DFT results

[r2SCAN on r2SCAN+rVV10 geometries] hydroxylated (-111) surface of monoclinic HfO2 with 2.3 terminal and 2.3 bridging OH groups per nm², surface Hf atom (bonded to 6 O, and to O of the adsorbate; 1.6 Å below the adsorbate-free surface's top heavy atom; one of 2 alike) beside the adsorbed product of the step O-H* + Si(nPr)(OMe)3 → O-Si(nPr)(OMe)2* + MeOH, adsorbate coverage of 0.76 per nm² (remark: the product may have lower forms): atoms-in-molecules (AIM) charge on Hf in the ground state = 2.67 e, Bader charge of Hf with the core hole (hole charge included) = 2.83 e